DFT results

NbFeNiRh (space group Pmmm, #47) by r2SCAN + spin-orbit coupling => magnetocrystalline anisotropy K 0.24 MJ/m³, magneto-crystalline anisotropy energy E_MCA 0.079 meV per magnetic atom, anisotropy field 1.5 T, dimensionless magnetic hardness (κ) 1.36, upper bound on (BH)_max 32 kJ/m³